First-principles data

When HfZr2Ti3Nb3Pd3 in Cmm2 is calculated with DFT (r2SCAN), the mean distance from Zr to its 14 nearest neighbours is 3.068 Å.